Simulation summary

Task: estimate the r²SCAN+rVV10 result for an unsupported (100) slab of rutile TiO<sub>2</sub> (space group P42/mnm) containing 3 cation layers (before adsorption) (remark: not checked against measurements; these methods wrongly put other TiO2 phases below rutile).
Answer: energy relative to the bulk rutile (P42/mnm) phase 709.8 meV per cation